First-principles data

Within PBEsol on HSE06 geometries, Ca on Hf's site next to F on O's site in monoclinic HfO2 [P21/c] (charge 0, spin 1/2, on the O site with 3 Hf at a mean 2.08 Å, about C1 symmetry, nucleus: Hf with 7 O at 2.02 to 2.34 Å, 2.04 Å from the atom with the most spin) (remark: this charge is never the stable one; the isotropic part lacks core polarization) is found to have an A_iso(¹⁷⁷Hf) of -18.3 MHz and a ¹⁷⁷Hf anisotropic hyperfine parameter b (A∥ = a + 2b) of -0.96 MHz.